DFT results

When F_i at the Si0.5Ge0.5/Ge(001) heterointerface (1.55×10¹⁴ cm⁻²) is calculated with r2SCAN meta-GGA (remark: the alloy is an ordered stand-in), the segregation energy (from the interior of Ge) is -0.26 eV, the segregation energy (from the interior of Si0.5Ge0.5) is -0.11 eV and the partition energy (inside Si0.5Ge0.5 less inside Ge) is -0.15 eV. We ran HSE06 hybrid DFT on P_Ge or P_Si at the Si0.5Ge0.5/Ge(001) heterointerface (1.55×10¹⁴ cm⁻²) (remark: the alloy is an ordered stand-in) and found that its segregation energy (from the interior of Ge) is -0.21 eV, its segregation energy (from the interior of Si0.5Ge0.5) is 0.06 eV and its partition energy (inside Si0.5Ge0.5 less inside Ge) is -0.27 eV. When Pd impurity at the Ni site of the NiSi(001)/Si(001) heterointerface (1.12×10¹⁴ cm⁻²) is calculated with r2SCAN meta-GGA (remark: the contact is strongly strained; an idealized interface; this method failed its lab check), the segregation energy (from the interior of NiSi) is -0.35 eV. We ran HSE06 hybrid DFT on Sb in place of Si at the interface of SiO2 on Si(111), abrupt model (1.95×10¹⁴ per cm²) (remark: a nearly equal site gives another shift; an idealized interface; this method failed its lab check) and found that its segregation energy (from the interior of Si) is -0.02 eV. When S segregated on the Si site at the C49-TiSi2(010)/Si(001) contact interface (1.69×10¹⁴ cm⁻²) is calculated with HSE06 hybrid DFT (remark: a nearly equal site gives another shift; the contact is strongly strained; the reference site may not be converged; an idealized interface; the same calculation in r2SCAN failed its lab check), the segregation energy (from the interior of Si) is -3.39 eV, the segregation energy (from the interior of C49-TiSi2) is -2.57 eV and the partition energy (inside C49-TiSi2 less inside Si) is -0.82 eV. We ran HSE06 hybrid DFT on interfacial selenium impurity on silicon lattice sites, NiSi(101) on Si(111) (1.95×10¹⁴ cm⁻²) (remark: an idealized interface; the same calculation in r2SCAN failed its lab check) and found that its segregation energy (from the interior of Si) is -2.80 eV, its segregation energy (from the interior of NiSi) is -2.41 eV, its partition energy (inside NiSi less inside Si) is -0.39 eV and its shift of the electron barrier (doped less clean) is -0.10 eV. We ran HSE06 hybrid DFT on Al(001)/GaAs(001) interface with As termination and Si on the Ga site (1.56×10¹⁴ cm⁻²) (remark: the reference site may not be converged; an idealized interface; the same calculation in r2SCAN failed its lab check on Si and Ge) and found that its segregation energy (from the interior of GaAs) is -0.81 eV. We ran HSE06 hybrid DFT on F as an interstitial at the interface of In0.5Al0.5P on In0.5Ga0.5P(001) (1.55×10¹⁴ per cm²) and found that its segregation energy (from the interior of In0.5Ga0.5P) is -0.68 eV, its segregation energy (from the interior of In0.5Al0.5P) is -0.05 eV and its partition energy (inside In0.5Al0.5P less inside In0.5Ga0.5P) is -0.63 eV.